Calculated properties

| crystal | case | functional | remark | rms width of the whole ESR spectrum from In, Ga and H hyperfine coupling [mT] | second-moment width √M2 of the full In, Ga and H ESR hyperfine envelope omitting the nucleus with the largest share of M2 [mT] | spin PR (fraction of the ~170-atom supercell) |
|---|---|---|---|---|---|---|
| low-density amorphous InGaZnO4 (4.75 g/cm³) | O vacancy (charge +1; the missing O was bonded to 1 In and 2 Ga; nearest metals Ga at 1.9 Å, In at 2.2 Å, Ga at 2.6 Å, Zn at 3.2 Å and Zn at 3.3 Å) | r2SCAN | not checked against measurements; a learned potential made the glass; this form is never the stable one in HSE06 | 115.6 | 52.2 | 0.054 |